Simulation summary

r²SCAN+rVV10 run on alpha-aluminum oxide finished: bulk elastic modulus = 259 GPa; vs experiment: bulk modulus 250 GPa (ceramic, hot-pressed, density 3.92 g/cm3, ultrasonic velocity)
r2SCAN run on monoclinic lithium dichromate (Li2Cr2O7) (C2/c, #15) finished: bulk elastic modulus = 36 GPa
r2SCAN run on triclinic KSb2Se4 (P-1, #2) finished: bulk elastic modulus = 15 GPa
r2SCAN run on SrNiGe2 (Cmcm) finished: bulk elastic modulus = 77 GPa
r²SCAN+U run on orthorhombic V4O9 (Pnma, #62) finished: bulk elastic modulus = 117 GPa
r²SCAN+rVV10 run on monoclinic Cd3Se2S (Cc, #9) finished: bulk elastic modulus = 57 GPa
r2SCAN run on orthorhombic RbLiO (Pnma, #62) finished: bulk elastic modulus = 34 GPa
r2SCAN run on K2PbF4 (Pbam) finished: bulk elastic modulus = 33 GPa